Simulation summary

Zn8TeSe2S5 (P1)
functional: DD-r2SCANH with spin-orbit coupling
minimum direct energy gap less the fundamental gap with the dielectric-dependent hybrid DD-r²SCANH: 0.00 eV

B4C (C2)
functional: DD-r2SCANH
minimum direct energy gap less the fundamental gap with the dielectric-dependent hybrid DD-r²SCANH: 0.12 eV

Mg6Zn2TeSe2S5 (P-4m2)
functional: DD-r2SCANH with spin-orbit coupling
minimum direct energy gap less the fundamental gap with the dielectric-dependent hybrid DD-r²SCANH: 0.00 eV

Zn4TeS3 (I-42m)
functional: DD-r2SCANH with spin-orbit coupling
minimum direct energy gap less the fundamental gap with the dielectric-dependent hybrid DD-r²SCANH: 0.00 eV